Relaxed structures from a DFT study of an ordered monolayer of the alcohol C8H18O (R-OH → RO* + H*, R = octyl, H* on a surface anion) on bare anatase TiO2(101)

They can include metastable forms, forms that only their symmetry keeps from distorting, and reference structures, such as a clean host or a free molecule. Many lattices were held, and may come from another functional. Learned potentials proposed many of the starting structures, and made any amorphous part.

A slab (16 C, 36 H, 50 O and 24 Ti atoms), relaxed in rev-vdW-DF2 with the first 18 atoms held:
126
Lattice="-9.4376 5.1237 0 -1.8875 -5.1237 0 0 0 42" pbc="T T F"
O -1.889 -3.598 1
O -7.552 1.525 1
O -3.777 1.525 1
O -7.552 -1.496 1.66
O -3.777 -1.496 1.66
O -9.44 3.627 1.66
Ti -5.664 -2.004 1.878
Ti -1.889 -2.004 1.878
Ti -7.551 3.12 1.878
Ti -1.89 -4.779 2.408
O -9.439 -0.04 2.402
O -5.664 -0.04 2.402
O -1.889 -0.04 2.402
Ti -7.552 0.345 2.408
Ti -3.777 0.345 2.408
O -5.664 -2.953 3.378
O -1.889 -2.953 3.378
O -7.552 2.171 3.378
O -7.553 -0.093 4.477
O -3.779 -0.091 4.474
O -9.438 5.035 4.467
Ti -1.889 -3.464 5.337
Ti -7.553 1.646 5.338
Ti -3.783 1.652 5.329
O -3.781 -3.059 5.392
O -9.439 2.068 5.39
O -5.666 2.062 5.397
O -5.668 -1.561 5.971
O -1.891 -1.559 5.973
O -7.552 3.564 5.979
Ti -9.437 3.948 6.032
Ti -7.554 -1.182 6.059
Ti -3.782 -1.191 6.051
O -1.892 -4.503 6.882
O -7.552 0.614 6.891
O -3.781 0.617 6.889
O -7.541 -1.602 8.037
O -3.792 -1.606 8.021
O -9.443 3.536 8.008
Ti -3.789 0.201 8.829
Ti -1.886 -4.917 8.857
Ti -7.553 0.183 8.863
O -9.439 0.591 8.913
O -5.668 0.587 8.937
O -1.896 0.587 8.924
O -1.89 -3.041 9.501
O -7.555 2.082 9.507
O -5.67 -3.056 9.56
Ti -3.782 -2.667 9.605
Ti -9.434 2.491 9.557
Ti -5.674 2.475 9.634
O -7.57 -0.866 10.438
O -3.783 -0.873 10.404
O -9.431 4.258 10.417
O -9.45 2.026 11.513
O -3.721 -3.089 11.577
O -5.73 2.021 11.583
Ti -3.768 -1.211 12.352
O -5.677 -0.869 12.429
O -1.885 -0.837 12.435
Ti -7.555 -1.278 12.469
O -9.451 -0.874 12.48
Ti -9.465 3.878 12.464
Ti -9.444 1.085 13.026
O -3.774 0.632 13.116
Ti -3.776 -3.977 13.201
Ti -5.68 1.076 13.177
O -1.883 -4.544 13.305
O -7.584 0.575 13.291
O -9.474 2.7 13.919
O -3.794 -2.287 13.962
O -5.63 2.729 13.976
H -5.26 -1.01 14.816
H -2.731 -0.692 14.951
O -5.5 -0.089 15.081
O -2.17 0.096 15.153
H -1.726 -3.764 15.813
H -0.523 -1.04 15.766
H -7.469 -0.166 15.787
C -1.203 -0.273 16.175
C -6.44 -0.119 16.187
H -6.551 2.01 16.524
C -2.328 -4.174 16.644
H -4.157 1.596 16.661
H -6.244 -1.043 16.754
H -3.045 -3.387 16.94
H -1.771 -0.714 17.015
C -6.223 1.101 17.063
H -10.2 -0.252 17.541
C -4.769 1.262 17.518
H -9.337 2.092 17.548
H -4.36 0.273 17.805
C -10.868 0.585 17.828
H -6.889 0.992 17.94
H -4.578 -2.119 18.07
C -10.023 1.747 18.347
H -7.056 -1.963 18.494
H -1.245 -2.518 18.577
H -2.059 -4.925 18.655
C -4.605 2.227 18.694
C -5.031 -2.554 18.983
H -4.467 -3.486 19.182
H -8.564 0.518 19.369
H -7.718 2.922 19.352
H -2.952 -0.776 19.462
C -9.222 1.381 19.595
H -5.072 1.791 19.598
H -5.413 -0.659 19.955
C -4.834 -1.585 20.148
C -8.381 2.531 20.149
C -3.367 -1.223 20.386
H -9.915 1.024 20.382
H -9.048 3.371 20.425
H -2.789 -2.15 20.562
H -5.259 -2.021 21.072
H -7.919 -1.42 21.149
H -6.866 1.301 21.078
H -3.746 0.666 21.41
C -7.536 2.136 21.361
C -3.168 -0.262 21.557
H -2.11 0.019 21.679
C -6.711 3.296 21.916
H -9.25 -1.004 22.249
H -8.196 1.735 22.151
H -3.507 -0.716 22.503
H -6.097 2.985 22.776
